{"compound": "tetragonal AgZnGaTe3", "space_group": "No. 122", "method": "r²SCAN+rVV10", "m_e* [mₑ]": 0.10}
{"compound": "orthorhombic Mn5Ir", "space_group": "No. 65", "method": "r²SCAN", "bulk elastic modulus [GPa]": 108}
{"compound": "monoclinic YSb15Br48", "space_group": "No. 8", "method": "HSE06+D3", "calculated bandgap [eV]": 3.52}
{"compound": "Mg3MnO4", "space_group": "R-3m", "method": "r²SCAN+U", "bulk elastic modulus [GPa]": 164}
{"compound": "monoclinic Bi5Os2O12", "space_group": "No. 12", "method": "r²SCAN+rVV10", "net magnetization [μB/atom]": 0.00}
{"compound": "tetragonal Ti3Ge2", "space_group": "No. 127", "method": "PBEsol", "average energy of a set of vacancies [eV]": 2.40}
{"compound": "monoclinic Pb3TiO5", "space_group": "No. 4", "system": "(101) surface", "method": "r²SCAN", "surface formation energy [J/m^2]": 0.30}
{"compound": "Hg3Cd8MnTe12", "space_group": "P1", "system": "(001) surface", "method": "r²SCAN+rVV10", "remark": "may be polar", "surface formation energy [J/m^2]": 0.48}
{"compound": "delafossite CuGaO2", "space_group": "R-3m", "method": "r²SCAN", "formation energy of the most stable exchange antisite pair [eV]": 2.96}
{"compound": "langasite-type La3Ga5ZrO14", "method": "r²SCAN", "bulk elastic modulus [GPa]": 134}
{"compound": "triclinic CuV2O6", "space_group": "No. 2", "method": "r²SCAN", "ρ [g/cm3]": 3.93, "E_compound − E_competing phases [meV/atom]": -5, "cohesive energy [eV atom⁻¹]": 5.49}
{"compound": "orthorhombic ZrZn2Ge2", "space_group": "No. 63", "method": "r²SCAN", "shear modulus [GPa]": 52, "Young's modulus E [GPa]": 134}
{"compound": "changchengite (BiIrS)", "method": "HSE06", "volume [Å³ per atom]": 19.4}
{"compound": "monoclinic LiAs", "space_group": "No. 14", "method": "HSE06", "calculated bandgap [eV]": 0.99}
{"compound": "Sr2AuBi", "space_group": "Fm-3m", "system": "(321) surface", "method": "r²SCAN", "surface formation energy [J/m^2]": 0.58}
{"compound": "rhombohedral Fe4CoAl2", "space_group": "No. 166", "system": "(01-18) surface", "method": "r²SCAN", "surface formation energy [J/m^2]": 2.22}
{"compound": "trigonal Hg5Se4S", "space_group": "No. 156", "method": "r²SCAN+rVV10", "bulk elastic modulus [GPa]": 54}
{"compound": "cubic Y4AlSe3", "space_group": "No. 221", "method": "r²SCAN+rVV10", "ρ [g/cm3]": 5.24, "E_compound − E_competing phases [meV/atom]": 19, "cohesive energy [eV atom⁻¹]": 5.31, "N(E_F) [per eV per atom]": 0.28}
{"compound": "monoclinic CdAl4O7", "space_group": "No. 15", "method": "an optimally tuned hybrid (PBE-based)", "tuned percentage of short-range HF exchange [%]": 35.1, "Wannier function spread (tuning orbital) [Å²]": 0.86}
{"compound": "rhombohedral Y2Hf2N3", "space_group": "No. 166", "system": "(01-18) surface", "method": "r²SCAN", "surface formation energy [J/m^2]": 1.22}
{"compound": "cubic Gd7ScV8F48", "space_group": "No. 225", "method": "r²SCAN+U", "remark": "the magnetic order is undecided", "highest magnetic moment on any atom [Bohr magnetons]": 6.85, "magnetization [T]": 0.34, "E(lowest non-FM order) − E(FM) [meV per magnetic atom]": -1}
{"compound": "monoclinic SnTe5", "space_group": "No. 10", "system": "(110) surface", "method": "r²SCAN+rVV10", "surface formation energy [J/m^2]": 0.32}
{"compound": "tetragonal SrInBi2", "space_group": "No. 123", "system": "(101) surface", "method": "r²SCAN+rVV10", "work function Φ [eV]": 3.91}
{"compound": "rhombohedral SrNi4O8", "space_group": "No. 166", "system": "(0001) surface", "method": "r²SCAN", "ΔE_H2O* (r2SCAN) [eV]": -1.45, "ΔE_NH3* (r2SCAN) [eV]": -1.18, "E_ads(H2O) − E_ads(NH3) (r2SCAN) [eV]": -0.27}